crystal	space group	method	remark	result
Cs$_{2}$KNaSe$_{2}$	Ibam	r2SCAN+rVV10	-	minimum Na–Se interatomic distance 2.98 Å; minimum K–Se interatomic distance 3.19 Å; minimum Cs–Se interatomic distance 3.58 Å
C$_{10}$H$_{15}$Cl	P$\bar{1}$	r2SCAN+rVV10	-	cell volume per atom 7.9 Å³ per atom
Ca$_{2}$CrNi$_{3}$P$_{4}$	P$\bar{4}$m2	r2SCAN	-	density of states at the Fermi energy 0.37 per eV per atom
YZrAu$_{4}$Zn$_{2}$	P4/mmm	r2SCAN	metallic, and in good metals electrons carry most of the heat	K/μ 15.9; longitudinal acoustic velocity 3.26 km/s; v$_{t}$ 0.78 km/s; mean sound velocity v$_{m}$ 0.90 km/s; Debye temperature 101 K; κ$_{ph}$,min 0.38 W/(m·K)
YRhSi	Pnma	r2SCAN	-	n(Y 4d) per atom summed over filled states 2.1; band center ε_4d − E$_{F}$ of occupied Y states -2.58 eV; n(Rh 4d) per atom summed over filled states 8.3; band center ε_4d − E$_{F}$ of occupied Rh states -2.95 eV; n(Si 3p) per atom summed over filled states 2.9; band center ε_3p − E$_{F}$ of occupied Si states -3.20 eV
Ti6RhAu	Pm-3	r2SCAN	-	cell volume per atom 16.1 Å³ per atom
Ca$_{2}$BiSbO$_{6}$	R$\bar{3}$	r2SCAN shifted to the HSE06 gap with spin–orbit coupling	-	n$_{⊥c}$ (λ = 589 nm) 2.24; c-axis refractive index at 589 nm 2.13
ordered Ba$_{0.5}$Ca$_{0.5}$Zn$_{2}$	Immm	r2SCAN	-	NN Zn–Zn separation 2.58 Å; minimum Ca–Zn interatomic distance 3.29 Å; minimum Ba–Zn interatomic distance 3.32 Å
BiSeI (bismuth selenoiodide)	P2$_{1}$/m	r2SCAN shifted to the HSE06 gap with spin–orbit coupling	-	refractive index for 589 nm light polarised parallel to the b-axis 3.68; refractive index n at 22° from [100] (λ = 589 nm) 3.62; refractive index at 589 nm at 25° to the c axis 3.61
KCr(C$_{2}$O$_{4}$)$_{2}$·2H$_{2}$O	C2/m	r2SCAN+U	-	shear modulus μ 12.1 GPa; E 30.6 GPa; Poisson ratio 0.27; crystal density 2.15 g/cm³; bulk modulus of elasticity 19.1 GPa; universal anisotropy index A^U 1.9
KTl3F6	I4/m	r2SCAN shifted to the HSE06 gap	-	optical absorption edge at 1 μm⁻¹ (direct transitions only) 4.70 eV; calculated absorption onset relative to the band gap 0.19 eV; optical absorption edge at 10 μm⁻¹ (direct transitions only) 4.81 eV; α at 589 nm (direct transitions only) 0.00 per μm; ideal solar conversion efficiency of a 0.5 micron thick PV cell without phonon-assisted absorption 0.0 %
Mn$_{2}$CrTe$_{4}$	Imma	r2SCAN+rVV10	-	formation energy -0.44 eV atom⁻¹
Mg$_{3}$BiSb	P3m1	r2SCAN+rVV10	-	EFG V$_{zz}$ (Bi) 13.9 ×10²¹ V/m²; quadrupole asymmetry parameter for bismuth 0.00; size of the Bi NMR quadrupolar coupling C$_{Q}$ 142 MHz; highest Bi NQR frequency 23.7 MHz; EFG V$_{zz}$ (Sb) 2.11 ×10²¹ V/m²; quadrupole asymmetry parameter for antimony 0.00
LaNiRhGaSn	P4/nmm	r2SCAN	-	density of states at the Fermi energy 0.82 per eV per atom
EuPdZn	Pnma	r2SCAN	-	average QTAIM charge of Eu 1.26 e; average QTAIM charge of Pd -1.15 e; average QTAIM charge of Zn -0.11 e
BaAuAl$_{6}$	P4/mmm	r2SCAN	-	reflectance dip wavelength 700 nm; reflectance at the dip minimum 47 %